First-principles data

Within harmonic transition-state theory on r2SCAN+rVV10//rev-vdW-DF2, the reaction Mo(CH2CHCH2)(Cp)* → Mo(Cp)* + CH2CHCH2* on Mo(321) (remark: the same calculation in rev-vdW-DF2 missed its lab check on barriers) is found to have a log10(kf/s⁻¹) at 200 °C of 1.2, a log10(kf/s⁻¹) at 300 °C of 3.4, a log10(kf/s⁻¹) at 400 °C of 5.0 and a lg(k_rev/s⁻¹) at 300 °C, site-normalised, unit coverages of 1.8.

Within harmonic transition-state theory on r2SCAN+rVV10//rev-vdW-DF2, the reaction Hhfac* → hfac* + H* on Ru(0001) (Hhfac: hexafluoroacetylacetone (enol), hfac: hexafluoroacetylacetonate) (remark: the same calculation in rev-vdW-DF2 missed its lab check on barriers) is found to have a log10(kf/s⁻¹) at 200 °C of 6.3, a log10(kf/s⁻¹) at 300 °C of 7.5, a log10(kf/s⁻¹) at 400 °C of 8.4, a lg(k_rev/s⁻¹) at 300 °C, site-normalised, unit coverages of 1.5 and a log10 of the reaction probability per gas-surface collision at 300 °C of 0.0.

Within harmonic transition-state theory on optB88-vdW//rev-vdW-DF2, the reaction BC* → B* + C* on Rh(111) (remark: the same calculation in rev-vdW-DF2 missed its lab check on barriers) is found to have a log10(kf/s⁻¹) at 200 °C of 4.1, a log10(kf/s⁻¹) at 300 °C of 5.7, a log10(kf/s⁻¹) at 400 °C of 6.8 and a lg(k_rev/s⁻¹) at 300 °C, site-normalised, unit coverages of 3.3.

the reaction IrCp(CO)* → Ir(CO)* + (Cp)* on Ir(211) was studied in harmonic transition-state theory on optB88-vdW//rev-vdW-DF2 (remark: the same calculation in rev-vdW-DF2 missed its lab check on barriers; no saddle, as the path falls straight to the products), where its log10(kf/s⁻¹) at 200 °C equals 9.5, its log10(kf/s⁻¹) at 300 °C equals 10.1, its log10(kf/s⁻¹) at 400 °C equals 10.6 and its lg(k_rev/s⁻¹) at 300 °C, site-normalised, unit coverages equals 5.7.